MgLa3Al2 in P4/mmm, No. 123, Zn_Al defect, 1 in 8 by OFR2 => density of states within about 0.4 eV of the Fermi level 0.782 states/eV per atom
L12 Ni3Sn in Pm-3m, Ag substituting for Ni, 1 in 24 by r2SCAN+rVV10 => density of states within about 0.4 eV of the Fermi level 0.630 states/eV per atom
Zr2Nb in P4/nmm, No. 129 by HSE06 hybrid DFT => density of states within about 0.4 eV of the Fermi level 1.142 states/eV per atom
Pd3CuAgSb in Pm, No. 6 by DFT (PBEsol) => density of states within about 0.4 eV of the Fermi level 0.375 states/eV per atom, energy of mixing from Pd3Ag2Sb and Pd3Cu2Sb in the Cmmm structure 13.16 meV/atom
RuPd7 in Fm-3m, Ni substituting for Ru, 1 in 4 by DFT (PBEsol) => density of states within about 0.4 eV of the Fermi level 1.625 states/eV per atom
TaNb2W3C3 in P3m1 by r2SCAN meta-GGA => density of states within about 0.4 eV of the Fermi level 0.347 states/eV per atom
Sn5Ge7 in P2, No. 3, In_Ge defect (site 4 of 4), 1 in 14 by optB88-vdW => density of states within about 0.4 eV of the Fermi level 0.159 states/eV per atom
A15 Ti3Ir, Zn_Ti defect, 8.33% Zn by r2SCAN-L => density of states within about 0.4 eV of the Fermi level 1.177 states/eV per atom
Y2CuO4 in Cmce, No. 64, Zr_Y defect, 1 in 8 by vdW-DF3-opt1 => density of states within about 0.4 eV of the Fermi level 0.128 states/eV per atom
Sc2FePt in Fm-3m, No. 225, neutral Pt_Fe defect, 32-atom cell by HSE06 hybrid DFT (remark: doubtful: the cells may be in different spin or electronic states, so their differences needn't come from the stated change) => density of states within about 0.4 eV of the Fermi level 0.454 states/eV per atom, net spin moment of the cell 3.709 μB
ScPtGa in Pnma, No. 62, Ti_Sc defect, 1 in 8 by OFR2 => density of states within about 0.4 eV of the Fermi level 0.500 states/eV per atom
MoVS3Te in P-6m2, Re substituting for Mo (next to 6 S), 1 in 6 by HSE06+D3(BJ) => density of states within about 0.4 eV of the Fermi level 0.206 states/eV per atom, spin polarisation near the Fermi level 29.32 %, net spin moment of the cell 6.979 μB, largest spin moment on one atom 1.253 μB
Sc4PtZn2Ga in R-3m, No. 166 by HSEsol => density of states within about 0.4 eV of the Fermi level 0.387 states/eV per atom
FeNiAs in P31m, No. 157, neutral V_As defect (next to 6 Fe and 3 Ni), 27-atom cell by r2SCAN meta-GGA (remark: not the ground state) => density of states within about 0.4 eV of the Fermi level 0.595 states/eV per atom, spin polarisation near the Fermi level -26.02 %, net spin moment of the cell 26.57 μB, largest spin moment on one atom 3.066 μB
Sc4Pd2CuGa in R-3m, neutral Pd-on-Sc antisite (8-fold site), 32-atom cell by DFT-LDA => density of states within about 0.4 eV of the Fermi level 0.720 states/eV per atom
Hf2Zr4Nb2CN7 in Cm, No. 8, far pair by HSE06 hybrid DFT => density of states within about 0.4 eV of the Fermi level 0.299 states/eV per atom
Ba6PtSb2 in P31m, No. 157, Ge_Sb defect, 1 in 6 by DFT (PBEsol) => density of states within about 0.4 eV of the Fermi level 0.879 states/eV per atom
BaNi2P4 in I4/mmm by HSE06 hybrid DFT => density of states within about 0.4 eV of the Fermi level 0.279 states/eV per atom
Ge10Si5C in Pm, No. 6, In_Ge defect (site 3 of 10), 1 in 20 by DFT (PBEsol) => density of states within about 0.4 eV of the Fermi level 0.135 states/eV per atom
TiHf4NbC6 in P3m1, No. 156, P_C defect (site 1 of 6), 1 in 24 by r2SCAN+SOC (remark: doubtful) => density of states within about 0.4 eV of the Fermi level 0.187 states/eV per atom
Ti2RhGa3 in P6_3/mmc, No. 194, Ge_Ga defect (11-fold site), 1 in 18 by r2SCAN meta-GGA => density of states within about 0.4 eV of the Fermi level 0.527 states/eV per atom
ScPd2Ga in Fm-3m by HSE06 hybrid DFT => density of states within about 0.4 eV of the Fermi level 0.394 states/eV per atom
MgRh2Si in P4/mmm, No. 123 by r2SCAN+SOC => density of states within about 0.4 eV of the Fermi level 0.333 states/eV per atom
Y2Rh3PdIn2 in P3m1, No. 156, neutral Pd_i defect, 32-atom cell by r2SCAN-L => density of states within about 0.4 eV of the Fermi level 0.569 states/eV per atom
La4GeP2Se in P2/m, No. 10, neutral V_La defect (next to 2 Ge, 3 P and 1 Se), 32-atom cell by r2SCAN+SOC => density of states within about 0.4 eV of the Fermi level 0.429 states/eV per atom
MgNiSi in I4/mmm, No. 139, neutral V_Si defect, 30-atom cell by r2SCAN meta-GGA => density of states within about 0.4 eV of the Fermi level 0.482 states/eV per atom
La2PtSi2 in C2/m, No. 12, neutral V_Pt defect, 30-atom cell by r2SCAN+SOC => density of states within about 0.4 eV of the Fermi level 0.612 states/eV per atom
YbCo2 in Fd-3m, No. 227, Al_Co defect, 1 in 16 by DFT (PBEsol) (remark: doubtful) => density of states within about 0.4 eV of the Fermi level 2.784 states/eV per atom, net spin moment of the cell 18.35 μB
MgZrCo4 in F-43m, No. 216, Sn_Mg defect, 1 in 4 by HSE06 hybrid DFT => density of states within about 0.4 eV of the Fermi level 0.373 states/eV per atom, spin polarisation near the Fermi level -0.28 %, net spin moment of the cell 25.9 μB, largest spin moment on one atom 1.963 μB
Ca2Pd4Ga3Sb in P-4m2, No. 115, neutral V_Ga defect (4-fold site), 30-atom cell by r2SCAN+SOC => density of states within about 0.4 eV of the Fermi level 0.446 states/eV per atom
Mg5ZnIn2 in C2/m, neutral Zn-on-In antisite, 32-atom cell by MS-PBEl => density of states within about 0.4 eV of the Fermi level 0.377 states/eV per atom
WCo in P6_3/mmc, No. 194, Ni_Co defect, 1 in 18 by rev-vdW-DF2 => density of states within about 0.4 eV of the Fermi level 0.954 states/eV per atom